First-principles data

Task: estimate the PBEsol result for tetragonal Al₂InLi₃Se₆ (I4̄).
Answer: highest zone-center phonon frequency of the computed cell 395.0 cm⁻¹ and hole effective mass (harmonic mean over directions) 0.553 m₀

Q: What does r²SCAN give for monoclinic AlGaIn₂Sb₄ (Cm)?
A: The atomic volume is 32.1 A^3/atom.

Q: What does HSE06 give for rhombohedral TlAlK₂I₆ (R3) (on the lattice of K2ScTlI6)?
A: The computed band gap is 2.69 eV.

Q: What does r²SCAN give for tetragonal Al₃P₂Sb (P4̄m2)?
A: The lattice constant a is 4.041 Å, the lattice parameter c is 17.07 Å, the crystal density is 3.153 g/cm³ and the ⟨d_NN⟩ is 2.457 Å.

Task: estimate the r²SCAN result for trigonal TiZrHfSe₆ (P312) (remark: doubtful: it includes the strain energy of another functional's geometry).
Answer: formation energy -1.46 eV per atom

Q: What does HSE06 give for YRuCu (Imma) (-1% biaxial strain in the (001) plane)?
A: The atomic volume is 16.9 A^3/atom.

Q: What does r²SCAN give for BeAl2SiP4 (I-42m)?
A: The low-frequency dielectric constant is 9.8.

Task: estimate the r²SCAN result for rhombohedral NbLaCa₂O₆ (R3) (+1% biaxial strain in the (0001) plane).
Answer: computed band gap 4.22 eV

Q: What does PBEsol+D3(BJ) give for hexagonal Al₃AuAgSr (P6₃/mmc)?
A: The computed band gap is 0.00 eV.

Q: What does r²SCAN give for monoclinic Nb₂Cu₄TlKS₈ (Pm) (-2% biaxial strain in the (100) plane)?
A: The first-shell Nb bond distance (max.) is 2.332 Å and the strain component in the direction normal to (100) is 0.764 %.

Q: What does r²SCAN give for monoclinic MoTi₂Si₂ (C2/m)?
A: The average distance from the Si site to its 12 nearest neighbors is 2.724 Å.

Q: What does rigid-ion Morse (force field) give for Mg2NiO3 (Immm)?
A: The atomic volume is 9.4 A^3/atom.

Task: estimate the r2SCAN+D4 result for rhombohedral Te₂Se (R3m) (at 1.5 GPa).
Answer: computed band gap 0.52 eV

Q: What does MACE-MPA-0 (machine-learned potential) give for VMoP2 (P-3m1)?
A: The bulk modulus B is 229 GPa.

Task: estimate the rVV10 result for monoclinic SrGe₂Cl₆ (C2/m).
Answer: computed band gap 2.72 eV

Task: estimate the PBEsol result for trigonal Zn₃Hg₂MgS₆ (P3m1).
Answer: Debye temperature derived from elastic moduli 249.0 K

Q: What does r²SCAN give for La4N2O3 (C2/m)?
A: The formation energy is -2.63 eV per atom.

Task: estimate the PBEsol result for hexagonal Ag₃Ru (P6̄m2).
Answer: bulk modulus B 156 GPa

Q: What does PBEsol give for rhombohedral CrCoF₆ (R3̄) (on the lattice of CoWF6)?
A: The average DOS within approximately ±0.2 eV of the Fermi level is 1.579 states/eV per atom, the spin polarization ratio near the Fermi energy is 20.17 % and the largest atomic spin magnetic moment is 2.821 Bohr magnetons.

Task: estimate the r²SCAN result for trigonal Zn₆S₃Se₂Te (P3m1).
Answer: min. optical phonon freq. at Γ (imag. as negative) 32.56 cm⁻¹

Task: estimate the MACE-MPA-0 (machine-learned potential) result for RePt3 (I4/mmm).
Answer: atomic volume 15.2 A^3/atom

Q: What does PBEsol give for tetragonal BaRbSb (P4/nmm)?
A: The Hill shear modulus is 7.17 GPa, the Young's modulus E in the Hill approximation is 18.77 GPa, the elastic constant C11 is 26.47 GPa, the elastic constant C12 is 14.26 GPa and the elastic constant C13 is 9.41 GPa.

Q: What does MACE-MPA-0 (machine-learned potential) give for monoclinic GaAl₃SiO₈ (Cm)?
A: The v_t (polycrystal) is 5.008 km/s and the Debye temperature derived from elastic moduli is 767.2 K.

Q: What does MACE-MPA-0 (machine-learned potential) give for monoclinic Ag₂P₂O₇ (C2/m) (+2.25% shear strain between [001] and [010]) (remark: without LO-TO splitting)?
A: The ω_max(Γ) is 987 cm⁻¹.